Computed values

scandium tin fluoride (ScSnF₇) (P2₁/c) was studied in r2SCAN shifted to the HSE06 gap, where its refractive index at 589 nm approximately along c* equals 1.51, its n (E ∥ b, λ = 589 nm) equals 1.51 and its RI at 589 nm (vibration direction 6° from a) equals 1.52.